DFT results

When the (11-20) surface of La2CoAlO6 (space group R-3) (8.0 Å film) is calculated with EV93, the ionization potential is 4.5 eV. When Rh incorporated on the Pd sublattice in Pd3In (space group Pm-3m) (sublattice concentration 1/24) is calculated with DFT-HSE06, the density of states within about 0.4 eV of the Fermi level is 0.547 states/eV per atom. We ran MACE-MPA-0+D3(BJ) (machine-learned potential) on a neutral interstitial H atom in CdZn2SSe2 (space group I-4m2) (30-atom cell, μ_i = μ_i(pure element)) and found that its defect formation energy is 1.0 eV. When a neutral Ge interstitial in Sc4InGeC2 (space group P-6m2) (periodic cell with 32 atoms) is calculated with SCAN+rVV10, the density of states within about 0.4 eV of the Fermi level is 0.320 states/eV per atom. We ran DFT-r2SCAN on Sr2RhPt3Si4 (space group P-4m2) and found that its density of states within about 0.4 eV of the Fermi level is 0.460 states/eV per atom. We ran r2SCAN+SOC on the (001) surface of ZrGa2Al3 (space group C2/c) (film thickness 7.8 Å) and found that its surface energy is 0.8 J/m². We ran DFT-HSE06 on the (100) surface of CoAgAl2 (space group I-4m2) (film thickness 11.0 Å) and found that its density of states within about 0.2 eV of the Fermi level is 0.196 states/eV per atom. We ran DFT-HSE06 on Y incorporated on the Ca sublattice in Ca2Pd3Al4Ge (space group P-4m2) (sublattice concentration 1/8) and found that its substitution energy is -0.7 eV. We ran DFT-r2SCAN on ordered Mg0.25Hg0.25Zn0.5Te (space group I-4) and found that its lattice constant a is 6.366 Å and its lattice constant c is 12.43 Å. When a 2D form of germanium diarsenide is calculated with r2SCAN+D3(BJ)-ATM, the electron affinity is 3.9 eV. When the (10-11) surface of Ta2Mo5 (space group R-3m) (7.6 Å film) is calculated with DFT-HSE06, the calculated band gap is 0.0 eV. Experiment gives ZnN6 (phase not stated) a formation enthalpy of 52 kcal/mol, or 0.322 eV/atom (298.15 K). We ran r2SCAN+rVV10 on ZnN6 (space group C2) and found that its energy of formation is 0.4 eV per atom. We ran PET-MAD-S 1.6 (machine-learned potential) on a neutral missing Ga atom in V3GaC2 (space group P6_3/mmc) (48-atom cell, μ_i = μ_i(pure element)) and found that its defect formation energy is 2.7 eV. When a 2D form of PtOF2 (space group Pca2_1) (2L) is calculated with HSE06+D3, the ionization potential is 10.5 eV. When the (010) surface of Ba2AlSiP (space group P2_1/m) (film thickness 17.3 Å) is calculated with optB88-vdW, the electron affinity is 2.9 eV. We ran N12 on Ge incorporated on the C sublattice in Mn2FeGaC (space group P2/m) (sublattice concentration 1/6) (remark: doubtful: it includes the strain energy of another functional's geometry) and found that its substitution energy is 2.9 eV. When Te incorporated on the Se sublattice (3-fold site) in LaZr4Se8 (space group R-3m) (sublattice concentration 1/16) is calculated with r2SCAN+SOC (remark: doubtful: it includes the strain energy of another functional's geometry), the substitution energy is 0.8 eV. When Er incorporated on the Bi sublattice in Bi2Si3O9 (space group P6_3/m) (sublattice concentration 1/4) is calculated with DFT-HSE06, the calculated gap between filled and empty levels is 5.018 eV, the net spin moment of the cell is 3 μB and the largest spin moment on one atom is 2.959 μB. In experiments on YCo5 (P6/mmm), the ordered moment is 1.74 μB (CaCu5 type, for Co, neutron diffraction). When YCo5 (space group P6/mmm) is calculated with DFT (LDA), the density of states within about 0.4 eV of the Fermi level is 1.567 states/eV per atom, the spin polarisation near the Fermi level is -57.04 % and the largest spin moment on one atom is 1.373 μB. We ran DFT-PBEsol on a neutral missing Ga atom (next to 2 P and 2 Sb) in Ga3Al4P3Sb4 (space group Cm) (periodic cell with 42 atoms) and found that its mean outward shift of the defect site's first shell of neighbours is -0.260 Å and its largest shift of a host atom is 0.662 Å. When the (001) surface of AgAl6 (space group I4/mmm) (film thickness 13.7 Å) is calculated with TASK, the work function is 4.3 eV. When the (110) surface of Nb5CrMn4 (space group P4/mmm) (8.6 Å film) is calculated with DFT-HSE06, the density of states within about 0.2 eV of the Fermi level is 0.576 states/eV per atom, the spin polarisation near the Fermi level is -26.27 % and the largest spin moment on one atom is 3.659 μB. When a slab cut parallel to the (11-20) plane of AgCu2 (around 8 Å thick, {211} surface in the parent cubic setting, substitutional Pt on the outermost Ag sites) is calculated with DFT-HSE06, the density of states within about 0.2 eV of the Fermi level is 0.205 states/eV per atom. When Ni incorporated on the Fe sublattice in V2MoFe (space group P4/mmm) (sublattice concentration 1/8) is calculated with DFT-r2SCAN (remark: doubtful: the cells may be in different spin or electronic states, so their differences needn't come from the stated change), the substitution energy is -2.0 eV. We ran DFT-r2SCAN on Nb4Al2CN (space group P-3m1) and found that its lattice constant a is 3.042 Å and its lattice constant c is 14.20 Å. When a neutral As vacancy (site 1 of 3) in Sr2MgCu3As4 (space group P-4m2) (40-atom cell) is calculated with optB88-vdW, the density of states within about 0.4 eV of the Fermi level is 0.171 states/eV per atom. When a slab cut parallel to the (001) plane of Pd4Au5 (~12 Å slab cut parallel to the {100} planes of the cubic parent structure) is calculated with DFT-r2SCAN, the work function is 5.2 eV. We ran DFT-HSE06 on the (110) surface of FeCo2Al3 (space group P4/mmm) (4.0 Å film) (remark: doubtful) and found that its work function is 4.3 eV. We ran rMS-RPBEl on the (110) surface of La3GaO (space group P4/mmm) (film thickness 5.3 Å) and found that its density of states within about 0.2 eV of the Fermi level is 0.862 states/eV per atom. We ran DFT (LDA) on a neutral missing Bi atom (site 1 of 2) in Y4GeBi2Te (space group P2/m) (periodic cell with 32 atoms) and found that its density of states within about 0.4 eV of the Fermi level is 0.310 states/eV per atom. When the (11-20) surface of LaNiCuGa (space group R3m) (film thickness 4.2 Å) is calculated with DFT-HSE06 (remark: doubtful: it includes the strain energy of another functional's geometry), the surface energy is 1.2 J/m². We ran DFT-PBEsol on the (010) surface of BeHgZnTe3 (space group Imm2) (8.5 Å film) and found that its electron affinity is 3.7 eV.